DFT results

Q: What does PET-MAD-S 1.6+D3(BJ) (machine-learned potential) give for AsSSi [P$\bar{1}$, #2] (+2.4% [100] uniaxial strain)?
A: The lowest optical phonon frequency at Γ (imaginary shown as negative) is 100.6 cm-1.

Q: What does HSE06 give for RuAl2 [Fddd] (+1.5% uniaxial strain along [010], other dimensions held)?
A: The lowest optical phonon frequency at Γ (imaginary shown as negative) is 133.5 cm-1.

Q: What does rev-vdW-DF2 give for AlBN$_{2}$ [Pm, #6] (at 10 GPa)?
A: The lowest optical phonon frequency at Γ (imaginary shown as negative) is 430.1 cm-1, the average lattice thermal conductivity at room temperature is 147.3 W m⁻¹ K⁻¹, the lattice thermal conductivity perpendicular to the c axis at room temperature is 156.4 W m⁻¹ K⁻¹ and the average κ$_{L}$ at room temperature (isotopically pure) is 151.0 W m⁻¹ K⁻¹.

Task: estimate the WC result for SSc$_{2}$ [P$\bar{3}$m1, #164].
Answer: lowest optical phonon frequency at Γ (imaginary shown as negative) 178.9 cm-1

Task: estimate the r2SCAN result for AlGa$_{3}$P$_{3}$Sb [Amm2, #38].
Answer: lowest optical phonon frequency at Γ (imaginary shown as negative) 57.54 cm-1

Q: What does SevenNet-l3i5 (machine-learned potential) give for Nb3WO8 [Pm-3m] (+2.4% uniaxial strain along [111])?
A: The lowest optical phonon frequency at Γ (imaginary shown as negative) is -198.2 cm-1.

Q: What does PBEsol give for GeO$_{6}$SiSr$_{2}$ [P2$_{1}$, #4]?
A: The lowest optical phonon frequency at Γ (imaginary shown as negative) is 49.33 cm-1, the mean clamped-ion dielectric constant is 3.124 and the directionally averaged long-wavelength refractive index is 1.768.

Task: estimate the PBEsol result for Cd$_{2}$MgS$_{3}$ [I$\bar{4}$m2, #119].
Answer: lowest optical phonon frequency at Γ (imaginary shown as negative) 49.08 cm-1, average lattice thermal conductivity at room temperature 9.320 W m⁻¹ K⁻¹, lattice thermal conductivity perpendicular to the c axis at room temperature 10.20 W m⁻¹ K⁻¹ and average κ$_{L}$ at room temperature (isotopically pure) 9.590 W m⁻¹ K⁻¹